{"compound": "EuAl2Ge2", "space_group": "P-3m1", "system": "(11-20) surface, 4.2 Å film", "method": "DFT-PBEsol", "work function φ [eV]": 3.8}